p(2×2) asymmetric-dimer reconstruction of clean Si(100), surface Si atom (bonded to 3 Si, and to O of the adsorbate; 1.4 Å below the adsorbate-free surface's top heavy atom) beside reacted N2O (split into N2 (with no bond to the surface) and O (on Si)), 0.85 nm⁻² coverage; r2SCAN ΔSCF on r2SCAN+rVV10 geometries (remark: other products may be lower); core-level Si 2p3/2 binding energy (from the vacuum level of the adsorbate-free surface, calibrated to one measured line) 105.04 eV; core-level Si 2p3/2 binding-energy shift (relative to the substrate's own line) 0.80 eV; initial-state part of the Si 2p3/2 shift (relative to the substrate's own line) 0.57 eV; final-state (screening) part of the Si 2p3/2 shift (relative to the substrate's own line) 0.23 eV